Calculated properties

Formula	Space group	Case	Method	Remark	Result
BiInTeS2	P21/m	Te vacancy, in the growth that favours it most	r2SCAN+rVV10 with HSE06 band edges	further charges may be stable	energy of formation for net charge +2 with the electron chemical potential at the VBM -0.76 eV; energy of formation for net charge +1 with the electron chemical potential at the VBM 0.37 eV; energy of formation for net charge 0 with the electron chemical potential at the VBM 0.94 eV
cubic Pb2SmAl3O8	Pn-3m	interstitial H, in the growth that favours it most	r2SCAN with HSE06 band edges	further charges may be stable; The perfect crystal gains by a distortion that a defect or a carrier set off in another calculation, so it is probably unstable at 0 K, and these numbers are for the undistorted form	energy of formation for net charge +1 with the electron chemical potential at the VBM -1.38 eV; energy of formation for net charge -1 with the electron chemical potential at the VBM 4.40 eV
low cordierite Mg2Al4Si5O18	-	F dopant on an O site, site 8l at 0.25 0.54 0, in the growth that favours it most	r2SCAN with HSE06 band edges	-	energy of formation for net charge +1 with the electron chemical potential at the VBM -2.58 eV; energy of formation for net charge 0 with the electron chemical potential at the VBM 3.08 eV; energy of formation for net charge -1 with the electron chemical potential at the VBM 7.65 eV
wurtz-stannite AgCd2GaS4	-	Cd antisite on the Ag site, in the growth that favours it most	r2SCAN with HSE06 band edges	further charges may be stable	energy of formation for net charge +1 with the electron chemical potential at the VBM -1.28 eV; energy of formation for net charge 0 with the electron chemical potential at the VBM 0.91 eV